## ZnMgF4 (Cmmm)
SevenNet-l3i5+D3(BJ) (machine-learned potential) results
cell volume per atom: 12 Å3/atom

## SiSe2 (C2/c), Cl substituting for Se, 1 in 24
PBE+D3(BJ) results
a-axis lattice constant: 11.22 Å
unit-cell parameter b: 5.748 Å
unit-cell parameter c: 5.823 Å
avg. dopant–NN distance (2 neighbors): 2.337 Å
ΔV_atom/V_atom: -1.043 %

## SrAl4 (I4/mmm), (100) surface, 11.0 Å film
LDA results
calculated E_gap: 0.0 eV

## Hg3Cd3S2Se4 (P3m1), Cl replacing Se (Cl_{Se}) (site 2 of 4), 1 in every 12 substituted
r2SCAN results
substitution energy E_sub: -0.2 eV

## Sn3TiBa4O12 (Im-3m)
PBEsol results
conduction-band effective mass: 0.29 m₀

## HfSSe (C2/m), ultrathin sheet, 3-layer stack
PBE+D3(BJ) results
cleaving energy: 0.4 J m-2

## MoWSeTe3 (P3m1), neutral W antisite on the Te site (W_{Te}) (site 2 of 3), 24 atoms per supercell
rev-vdW-DF2 results
mean radial shift ⟨Δr⟩ of the defect's first neighbours (negative if inward): -0.178 Å
maximum host-atom displacement Δr_max: 0.181 Å

## β-SbO2 (C2/c), (001) surface, 9.1 Å film
PBEsol results
specific surface energy: 1.3 J m-2